Calculated properties

[AM05] monoclinic ZrTi2Nb6(010) slab in C2/m, monoclinic, t_film = 9.2 Å: work function = 3.8 eV
[DFT-PBEsol] HfCoSi in Pnma, (001) surface, 3.5 Å film: work function = 3.7 eV